Q: What does HSE06 give for AgScGeS4 (space group I-4) (on the lattice of AgAlGeS4) (remark: without LO-TO splitting)?
A: The top optical phonon is 410 cm-1.